At the r2SCAN+rVV10 level, a perovskite SrTiO3/LaAlO3 (001) superlattice (alternating 2 and 2 cation planes, zero stress) (remark: not checked against measurements) shows an E − 0.5 E(perovskite SrTiO3) − 0.5 E(perovskite LaAlO3) of 43.3 meV per formula unit.